Simulation summary

Crystal, Symmetry, Case, Method, Remark, Result
cyclo[CCCH2CH2CCCH2CH] adsorbed on Ru(0001), -, -, rev-vdW-DF2, this method missed its lab check, ΔE_f [CH₄(g)/H₂(g) reference] 7.07 eV
gaseous IrOI, -, name: iodooxoiridium, ωB97X-D3(BJ), a ground state's spin is unsure, Ir–O distance 1.662 Å; Ir–I distance 2.463 Å; angle subtended at Ir by I and O 139 degrees
zirconium boride (ZrB₂), P6/mmm, "brittle cleavage parallel to the (0001) crystallographic plane, AlB2-type structure, cut between atomic planes 1.78 Å apart, with Zr outermost on one side and B on the other", r2SCAN, r2SCAN probably overstates the clean faces' magnetism, normal traction T_n at rigid opening δ = 0.15 Å 22.8 GPa; normal traction T_n at rigid opening δ = 0.3 Å 36.8 GPa; normal traction T_n at rigid opening δ = 0.45 Å 44.5 GPa; normal traction T_n at rigid opening δ = 0.6 Å 47.8 GPa; normal traction T_n at rigid opening δ = 0.69 Å 48.3 GPa; normal traction T_n at rigid opening δ = 0.8 Å 47.7 GPa
monoclinic ZrO₂, -, "aluminum substitutional on zirconium, charge 0, spin 1/2, about C1 symmetry, nucleus: O with 3 Zr at 2.05 to 2.20 Å, 2.77 Å from the atom with the most spin", HSE06, "a lower, rearranged state exists; the sign means little, as η is near 1", ¹⁷O nuclear quadrupole coupling e²Qq/h 1.06 MHz; electric field gradient asymmetry parameter 0.92
amorphous InGaZnO₄ quenched at 3 K/ps, -, "O atom (bonded to 1 In, 1 Ga and 1 Zn; 3.29 Å from the defect) at an O vacancy (charge 0; the missing O was bonded to 2 In, 1 Ga and 1 Zn; nearest metals Zn at 1.5 Å, In at 1.9 Å, Ga at 2.1 Å, In at 3.0 Å and Ga at 3.6 Å)", HSE06 on r2SCAN geometries, such values missed their lab check; a learned potential made the glass; includes a lasting rearrangement of the glass, ¹⁷O quadrupole coupling C_Q (eQV_zz/h) 5.28 MHz
CH2CHOH adsorbed on Ni(111), -, -, detailed balance with unit sticking on rev-vdW-DF2, this method missed its lab check on binding energies, common logarithm of the desorption rate coefficient k_des in s⁻¹ at 200 °C 5.9; common logarithm of the desorption rate coefficient k_des in s⁻¹ at 300 °C 7.8; common logarithm of the desorption rate coefficient k_des in s⁻¹ at 400 °C 9.2
gallium nitride (GaN), -, "mercury substitutional on gallium, charge -1", HSE06, "from a small supercell, whose images affect the defect strongly", smallest eigenvalue of the on-site force-constant matrix of Hg 10.3 eV/Å²; on-site IFC of Hg (intermediate axis) 10.3 eV/Å²; largest eigenvalue of the on-site force-constant matrix of Hg 11.5 eV/Å²
Ir–F bond scission of IrF* to Ir* + F* over Ir(111), -, -, RPBE//rev-vdW-DF2, the top lies below the separated reactants or products, forward activation barrier from the adsorbed reactant 1.50 eV
clean (112̄0) face of GaN, -, "reaction In (adatom) + Ga (top layer) → In (top layer) + Ga (adatom) (an adatom's exchange into the top layer), 1.14 nm² cell", HSE06-D3(BJ)//r2SCAN+rVV10, not checked against measurements; its electronic state is in doubt, activation energy E_a 2.32 eV; activation energy of the reverse reaction 0.98 eV
monoclinic HfO₂, -, "fluorine–vacancy complex (F_{O}–V_{O}), in its lowest form at each charge", HSE06, not checked against measurements, "minimum principal component of the elastic dipole tensor, charge state -1, Fermi level at the valence band maximum (positive for expansion) -3.4 eV; intermediate principal value of the force dipole tensor (elastic dipole, positive for dilation of the crystal) in the -1 charge state, E_F at the valence band top -0.6 eV; largest elastic dipole eigenvalue at charge -1, Fermi energy at the valence-band maximum (positive if the lattice expands) 7.6 eV"
Sn–O bond-breaking reaction of HF with the Sn(CH₃)(OH)₂-OSn(OH)₂CH₃ cluster (Sn-oxo photoresist model) in water, -, "3 further explicit waters, etchant at 1 mol/L, a path on which the metal first binds the new group", ωB97M-V/C-PCM//B3LYP-D4, "this method missed its lab check; no saddle was found, so a constrained structure stands in for it; includes the metal's uptake of water; the metal may hold too few waters; forms with a further bridge, which can be much lower, were left out", TS4 Gibbs energy ΔG referenced to the separate reactants at 25 °C (Sn–O bond rupture) 5.3 kJ mol⁻¹
otherwise hydrogen-terminated Si(001) 2x1 surface, -, "reaction Si2H6(g) → SiH3* + SiH3* (dissociative adsorption; SiH3 goes to the Si atom and SiH3 to the Ga atom) at the two atoms of one dimer (bare Si and bare Ga), 2.36 nm² cell", r2SCAN+rVV10, -, "R(Si-Si) in the transition-state geometry, new bond 2.53 Å; TS distance between the Si and Ga atoms that become bonded 2.98 Å; d(Si–Si) at the TS (bond cleaved) 2.46 Å; minimum possible magnitude of the imaginary frequency at the saddle point 237 1/cm"
lithium niobium oxide (LiNbO₃), R3c, "LiNbO3-type structure, in uniaxial strain normal to (10-10), lateral lattice held", r2SCAN, -, frequency of the softest non-translational phonon mode in a small supercell under 7.5% tensile strain (negative values denote imaginary modes) 2.82 THz
"a single Cu adatom at a B step (with a triangular microfacet), with In in every second site of its edge, of Cu(111)", -, -, transition-state theory on RPBE with r2SCAN+rVV10's prefactor, "the same calculation in r2SCAN+rVV10 missed its lab check on barriers; the adatom is metastable, as it's lower once it enters or rearranges the surface; the added element's arrangement is assumed; only a scale, as the barrier is under 3 kT", "intralayer hop rate per path on the terrace, 25 °C 2.5e+11 s⁻¹; intralayer hop rate per path on the terrace, 100 °C 3.7e+11 s⁻¹; intralayer hop rate per path on the terrace, 250 °C 6.1e+11 s⁻¹; intralayer hop rate per path on the terrace, 400 °C 7.9e+11 s⁻¹"
TaBr₃ adsorbed on the Si-terminated TaSi₂(101̄2) surface, -, -, rev-vdW-DF2, this method missed its lab check on binding energies; the surface itself rearranges, "harmonic-oscillator adsorption free energy at 10 Pa, 200 °C -3.12 eV; harmonic-oscillator adsorption free energy at 10 Pa, 300 °C -2.82 eV; harmonic-oscillator adsorption free energy at 10 Pa, 400 °C -2.52 eV"
h-BN, P63/mmc, interstitial Fe, r2SCAN+rVV10 with HSE06 band edges, a lower state may be missing; less sure for a partly filled d or f shell; an unsure finite-size correction; the host's gap may be too narrow, (2+/+) charge transition level above the VBM 0.76 eV; (2+/+) charge transition level below the CBM 4.76 eV